r²SCAN+rVV10 predicts that TiCl4 on the InP(100) 2×2 reconstruction, P-dimer terminated, one H per dimer (not dissociated, surface concentration 0.72E14 cm-2) has a shortest bond from adsorbate Ti to surface P of 2.52 Å and a largest change in Ti-Cl bond length on adsorption of 0.186 Å.